First-principles data

| compound | case | functional | remark | result |
|---|---|---|---|---|
| gas-phase reaction Al(CH3CH(CH3)O)(CH3)2 + cyclo[OSiH2OSiH2] → Al(OSiH2OSiH2OCH(CH3)2)(CH3)2 | second reactant: a molecular model of a siloxane ring of two Si; surface modeled: silica | ωB97X-D3(BJ) | the new group bends back onto the metal, which a surface may not allow; the bond is only partly broken in the product | Hirshfeld partial charge on Al in the reaction product 0.49 e; reaction-centre Si charge in the product by Hirshfeld partitioning 0.49 e |
| gas-phase reaction Al(CH3)3 + cyclo[OSiH2OSiH2OSiH2] → Al(OSiH2OSiH2OSiH2CH3)(CH3)2 | second reactant: a molecular model of a siloxane ring of three Si; surface modeled: silica | ωB97X-D3(BJ) | the new group bends back onto the metal, which a surface may not allow | Hirshfeld partial charge on Al in the reaction product 0.50 e; reaction-centre Si charge in the product by Hirshfeld partitioning 0.44 e |
| bimolecular gas-phase insertion step SiH2 + AlH(CH3)2 → Al(SiH3)(CH3)2 | - | ωB97X-D3(BJ) | - | Hirshfeld partial charge on Al in the reaction product 0.51 e; Hirshfeld partial charge on Si in the reaction product 0.09 e |
| gas-phase reaction Al(CH3CH(CH3)O)(CH3)2 + cyclo[OSiH2OSiH2OSiH2OSiH2] → Al(OSiH2OSiH2OSiH2OSiH2OCH(CH3)2)(CH3)2 | second reactant: a molecular model of a siloxane ring of four Si; surface modeled: silica | ωB97X-D3(BJ) | the new group bends back onto the metal, which a surface may not allow; the bond is only partly broken in the product | Hirshfeld partial charge on Al in the reaction product 0.48 e; reaction-centre Si charge in the product by Hirshfeld partitioning 0.48 e |
| gas-phase reaction Al(CH3CH(CH3)O)(CH3)2 + cyclo[OSiH2OSiH2] → Al(OSiH2OSiH2CH3)(CH3CH(CH3)O)(CH3) | second reactant: a molecular model of a siloxane ring of two Si; surface modeled: silica | ωB97X-D3(BJ) | the new group bends back onto the metal, which a surface may not allow | Hirshfeld partial charge on Al in the reaction product 0.57 e; reaction-centre Si charge in the product by Hirshfeld partitioning 0.46 e |
| the gas-phase reaction Al(CH3CH(CH3)O)(CH3)2 + cyclo[NHSiH2NHSiH2] → Al(NHSiH2NHSiH2OCH(CH3)2)(CH3)2 | second reactant: a molecular model of a silazane ring of two Si; surface modeled: silicon nitride | ωB97X-D3(BJ) | the new group bends back onto the metal, which a surface may not allow; the bond is only partly broken in the product | Hirshfeld partial charge on Al in the reaction product 0.47 e; reaction-centre Si charge in the product by Hirshfeld partitioning 0.43 e |